Simulation summary

Formula	Symmetry	Functional	300 K mean free path of conduction electrons [nm]
cubic antiperovskite AlLa3N	-	phonons alone in PBEsol, at 300 K	5.9
Hf2CN	R-3m	phonons alone in PBEsol, at 300 K	10.5